Simulation summary

Calculations on a freestanding (-101)-oriented monoclinic ZrO₂ (P21/c) thin film with a thickness of 7 cation layers (bare surfaces) with r²SCAN+rVV10 (remark: not checked against measurements) yield an interlayer spacing between cation layers 1 and 2 (numbered from the surface, averaged over both faces) of 1.744 angstrom, an interlayer spacing between cation layers 2 and 3 (numbered from the surface, averaged over both faces) of 1.840 angstrom and an interlayer spacing between cation layers 3 and 4 (numbered from the surface, averaged over both faces) of 1.974 angstrom.

With r²SCAN+rVV10, we obtain for a free-standing (001) film of 8 cation layers cut from polar orthorhombic (Pca21) HfO2 (polar axis c, with 2 × (O replaced by 2 F) on each face per 26 Å² cell, faces named by its polarization as cut) (remark: not checked against measurements; the film left that phase as it relaxed, and what it became depends on the search) a cation sublattice layer spacing L1–L2 (L1 at the positive face of the polarization P) of 2.812 angstrom, a cation sublattice layer spacing L2–L3 (L1 at the positive face of the polarization P) of 2.306 angstrom, a cation sublattice layer spacing L3–L4 (L1 at the positive face of the polarization P) of 2.821 angstrom, a cation sublattice layer spacing L4–L5 (L1 at the positive face of the polarization P) of 2.296 angstrom, a cation sublattice layer spacing L5–L6 (L1 at the positive face of the polarization P) of 2.822 angstrom and a cation sublattice layer spacing L6–L7 (L1 at the positive face of the polarization P) of 2.306 angstrom.

With r²SCAN+rVV10, we obtain for a free-standing (001) slab of antipolar orthorhombic (Pbca) Hf₀.₅Zr₀.₅O₂ with 2 cation layers (orientation given in the axes of a 10.0 × 5.2 × 5.1 Å cell, Hf planes alternating with Zr planes, both faces clean) (remark: not checked against measurements; the film left that phase as it relaxed, and what it became depends on the search) an interlayer spacing between cation layers 1 and 2 (numbered from the surface with the higher vacuum level) of 2.618 angstrom.